Computed values

According to HSE06 at r2SCAN's lattice, the O–O complex (O_As–O_As) in zinc-blende GaAs (F-43m) (orthorhombic C_2v center, charge q = +2) has an average distance between the other of the two defect O atoms and its 3 neighbouring Ga atoms in a supercell of 64 lattice sites sampled at a single k-point of 2.005 angstrom and a mean separation of one of the defect's two oxygen atoms from 3 neighbouring gallium atoms in a cell of 64 lattice sites sampled at one k-point of 2.005 angstrom. At the HSE06 ΔSCF on r2SCAN geometries level, a Zn atom (neighbours O at 1.91, 2.07, 2.21 and 2.24 Å; H at 1.68 Å; nearest metal Zn at 2.64 Å; 1.68 Å from the defect) at interstitial H (charge -1; as H on metal; nearest metals Zn at 1.7 Å, Zn at 1.7 Å, Ga at 2.6 Å, Ga at 3.0 Å and Zn at 3.4 Å) in amorphous GaZnO_x (Ga/Zn = 1/1) (remark: not checked against measurements; a learned potential made the glass; the structure isn't a minimum in HSE06; usually not the lowest form at this charge; without the cell's charged background, about 0.2 eV higher per unit of positive charge) shows a core-electron binding energy shift ΔCEBE of Zn 2p from the Zn mean in the defect-free film of 0.14 eV. At the DD-RSH-CAM level, Ga-site Sr (Sr_Ga) in 3C-GaP (remark: this method missed its lab check on levels) shows a zero-phonon line (ZPL) for electron capture at q = 0 of 1.50 eV, a Franck–Condon shift for electron capture at charge 0 of 0.37 eV, a mean phonon energy ħω for electron capture at q = 0 of 27 meV, a configuration-coordinate crossing-point barrier for electron capture by the 0 charge state of 0.86 eV, an emission peak energy for radiative electron capture in charge state 0 of 1.13 eV and a PL band width W(300 K) for electron capture by the 0 state of 0.34 eV. At the r2SCAN+rVV10 level, a 4-atom Nb cluster on α-cristobalite SiO2(101) with 4.9 F per nm² (lowest heaped or upright form) shows a d_min(Nb-Nb) in the cluster of 2.39 angstrom, a minimum distance to surface O atoms of 2.26 angstrom, a Bader charge transfer from the cluster to the support (positive when the cluster loses electrons) of 1.23 e, a cluster-projected net spin moment, Hirshfeld scheme of 0.0 Bohr magnetons and an adhesion energy of the cluster to the support, without cluster relaxation energy (positive = attractive) of 2.21 eV. At the HSE06 on r2SCAN geometries level, an O atom (bonded to 4 Zn; 3.18 Å from the defect) at an O vacancy with one H 3.9 Å away (charge -1; as H on metal; the missing O was bonded to 1 In and 3 Zn; the metals nearest to the vacant site are Zn at 1.5 Å, Zn at 1.7 Å, Zn at 1.8 Å, Zn at 2.6 Å and Zn at 2.9 Å) in amorphous InZnO_x (In/Zn = 1/3) (remark: such values missed their lab check; a learned potential made the glass; metals trap two of the electrons, and in HSE06 such forms are almost never as stable as charge +1) shows an oxygen-17 quadrupolar coupling C_Q of 2.07 MHz. At the rev-vdW-DF2//r2SCAN+rVV10 level, the reaction SiHCl* → SiH* + Cl* (decomposition of an adsorbed fragment; the group's Cl moves to a surface Si atom that is two bonds from its site) bridging the two atoms of one dimer (Si and Si) on otherwise clean 2×1 surface of fully strained Si0.5Ge0.5(001) on Si, in-plane strain −2.0% (periodic surface cell, 2.36 nm²) (remark: r2SCAN+rVV10 missed its lab check on barriers; may be too high, as neighbouring dimers tilt alike at a saddle; one random arrangement of the alloy) shows an activation energy E_a of 0.47 eV and a reverse activation energy of 0.51 eV. At the PBEsol on HSE06 geometries level, interstitial W (W_i) in hexagonal GaN (charge +1, spin 1/2, about Cs symmetry, nucleus: Ga with 4 N at 1.89 to 1.98 Å and 1 W at 2.71 Å, 2.71 Å from the atom with the most spin) (remark: the isotropic part lacks core polarization) shows an isotropic hf interaction constant a of ⁶⁹Ga of 3.21 MHz and a ⁶⁹Ga anisotropic hyperfine parameter b (A∥ = a + 2b) of 3.29 MHz. According to hybrid DFT (HSE06), the Ti–O complex (Ti_Hf–O_i) in polar orthorhombic HfO2 (Pca2_1) (charge +1, spin 1/2, about C1 symmetry, nucleus: Hf with 7 O at 2.03 to 2.25 Å, 4.61 Å from the atom with the most spin) (remark: this charge is never the stable one; the electron may be partly the host's own; the isotropic part lacks core polarization) has a principal component of A(¹⁷⁷Hf) with the smallest absolute value of 2.78 MHz, an intermediate-magnitude principal value of the ¹⁷⁷Hf hyperfine tensor of 2.80 MHz and a hafnium-177 hyperfine interaction tensor eigenvalue farthest from zero of 4.35 MHz. According to RPBE//rev-vdW-DF2, RhCp(CO)2 adsorbed on Rh(211) precovered with 7.9 O per nm² (cell cross-section 1.78 nm^2) (remark: the same calculation in rev-vdW-DF2 missed its lab check on clean surfaces; the layer rearranges into a higher form than its reference, and a lower one may exist; an adsorbate's ring lies on the surface, and has nearly left its metal) has an adsorption energy (negative values indicate binding) of 0.44 eV. According to DFT-PBEsol, perovskite SrZrO3 with 1 Al for Zr and 1 Ta for Zr in 8 formula units (lowest arrangement found, stress-free, space group P-1, pseudocubic axes a ≤ b ≤ c, single domain at 0 K and fixed strain) (remark: not checked against measurements) has a secant permittivity along c between ±1 MV/cm of 54.0, an induced polarization ΔP_c (E ∥ c, 1 MV/cm) of 4.70 μC/cm² and a charged energy density for a c-axis field of 1 MV/cm of 2.36 J/cm³. According to DFT (r2SCAN), an In atom (bonded to 6 O at 2.08 to 2.50 Å) in amorphous In-Ga-Zn-O (In:Ga:Zn = 2:1:3) (melt-quench model no. 6, without defects) (remark: such values missed their lab check, which had only other elements; a learned potential made the glass) has a ¹¹⁵In quadrupolar coupling constant C_Q of 162 MHz and a η (EFG) of 0.72. According to HISS, C on Si's site near the interface of nitrided SiO2 on the polar faces of 4H-SiC (nitrided SiO2/4H-SiC interface 1 (Si face, (0001)), 0.7 Å into the 4H-SiC) (remark: one site in one model; the same calculation in HSE06 missed its lab check) has a defect level (+1/0) above E_V of 4H-SiC of 0.80 eV and a defect level (0/-2) above E_V of 4H-SiC of 3.57 eV.